ScSnN [P-6m2]
functional: HSE06 hybrid DFT
calculated bandgap: 0.00 eV

Zn3CdAs4P4 [P1]
functional: PET-MAD-S 1.6 (machine-learned potential)
compression modulus: 48 GPa

Se [I4/mmm]
functional: rev-vdW-DF2
remark: doubtful
average nearest-neighbour interatomic distance: 2.241 angstrom
d_avg (Se site to first-shell neighbours): 2.241 angstrom

Nb4SiC2Sb [P-6m2]
functional: DFT (PBEsol)
single-crystal elastic constant C33: 298.2 GPa
single-crystal elastic constant C44: 140.7 GPa
Hill-averaged Poisson ratio: 0.301
longitudinal sound velocity vl (polycrystalline): 6.494 km s⁻¹
transverse sound velocity vt of the polycrystalline aggregate: 3.463 km s⁻¹
Debye characteristic temperature from elastic data: 471.5 K

AlN, [0001]–[11-20] shear strain: +3.38%
functional: optB88-vdW
strain energy per atom: 4.393 meV per atom
shear stress σs: 3.956 GPa

Ti2InC [R3m]
functional: r2SCAN meta-GGA
average volume per atom: 15.0 Å³/atom

Ta2VC3 [P4/nmm]
functional: WC
density of states within about 0.4 eV of the Fermi energy: 0.432 states/eV per atom

Ga4TeSeS2 [Cm], +1% biaxial strain parallel to (100)
functional: HSE06+D3(BJ)
average volume per atom: 24.2 Å³/atom

Mg2SnTe2Se2 [P2], at 6 GPa
functional: DFT (PBEsol)
average volume per atom: 26.1 Å³/atom

Ca2ZnNi2 [Immm], +1.6% biaxial strain in the (100) plane
functional: r2SCAN meta-GGA
density of states within about 0.2 eV of the Fermi energy: 0.503 states/eV per atom
strain energy per atom: 2.611 meV per atom
average in-plane normal stress (+ tensile, − compressive): 1.347 GPa

TiPtAu2 [P4/mmm]
functional: r2SCAN meta-GGA
ΔEf: -0.33 eV/atom

ZrAgIn2 [P4/mmm]
functional: HSE06 hybrid DFT
density of states within about 0.2 eV of the Fermi energy: 0.289 states/eV per atom
average Fermi velocity: 7.265 10⁵ m/s